Calculated properties

At the ωB97X-D3(BJ) level, the transition state of the gas-phase oxidative addition Ru(PhEt) + CH3OH → RuH(CH3O)(PhEt) (singlet path; PhEt: ethylbenzene) shows an absolute frequency of the imaginary mode of 1111 1/cm, a ruthenium–carbon interatomic distance for the additional bond joining the reactants of 2.32 Å, a Ru-C Mayer bond order (extra bond between the reactants) of 0.26, a ruthenium–hydrogen interatomic distance for the additional bond joining the reactants of 1.88 Å, a Ru-H Mayer bond order (extra bond between the reactants) of 0.24 and a sum of Hirshfeld charges on the atoms of the first reactant of 0.08 e.
According to rev-vdW-DF2, CH2C* on the Si-terminated hexagonal MoSi2(10-11) surface has a q_Bader(ads) of -1.51 e, a work function change upon adsorption at one adsorbate per 1.07 nm² of -0.27 eV and a top harmonic vibrational frequency of the adsorbed species of 3083 1/cm.
According to PBEsol (partly with r2SCAN force constants) + T-matrix and Boltzmann transport, the Na_Ga defect in beta-Ga2O3 in C2/m, no. 12 (octahedral Ga site, charge -2, no free-carrier scattering, 1e20 defects/cm³) (remark: the same calculation in r2SCAN missed its lab check on dopants that give free carriers; the defect's scattering is probably a little low; the longest shear waves are probably too slow) has an average rate of phonon scattering by defects at 1 THz from bond-stiffness changes alone of 0.39 ns⁻¹.
According to CCSD(T)//PBE0-D3(BJ), the gas-phase reaction Ti(NMe2)3(OMe) → TiH(NMe2)3 + HCHO (remark: not checked against measurements) has a 298 K reaction enthalpy of 243.9 kJ mol⁻¹.
According to r2SCAN+rVV10, hydroxylated α-Al2O3(0001), with 15.3 bridging OH per nm², after adsorbing 4.4 HF per nm² (1.37 nm² cell) (remark: a rebuilt layer, which a real surface needn't reach; from a provisional projection) has a mean H-O ICOHP for added hydrogen bonded to 1 O of -9.24 eV and a ⟨ICOBI⟩(H–O), added H, CN_O = 1 of 0.78.
According to CCSD(T)//ωB97X-D3(BJ), gaseous TaO(NH2)2 (name: diamidooxotantalum) (remark: not checked against measurements) has a vertical ionization energy of 7.55 eV, an IE_ad of 7.09 eV, a vertical electron affinity (VEA) of 0.82 eV, an AEA of 0.92 eV and a negative-ion vertical detachment energy of 0.91 eV.
According to LAK with a full core hole on r2SCAN geometries, an O atom (of a hydroxyl; neighbours Ga at 1.89 Å (which has 4 O), In at 2.17 Å (6 O); H at 0.994 Å; 0.99 Å from the defect) at interstitial H (charge +1; as a hydroxyl; nearest metals Ga at 2.4 Å, In at 2.5 Å, Ga at 2.7 Å, Ga at 2.8 Å and In at 3.2 Å) in amorphous 2:2:1 indium-gallium-zinc oxide (1 eV broadening, energy scale calibrated to ZnO's measured peak) (remark: not checked against measurements; a learned potential made the glass) has an O K-edge XAS peak cross-section (1st of 2 peaks) of 1.01 Mb and an O K-edge XAS peak cross-section (peak 2 of 2) of 1.42 Mb.
According to RPBE//rev-vdW-DF2, surface decomposition of SiHI* to SiH* + I* on the Si termination of tetragonal-phase WSi2(112) (remark: not checked against measurements) has a ΔE_rxn (species adsorbed separately) of -0.34 eV.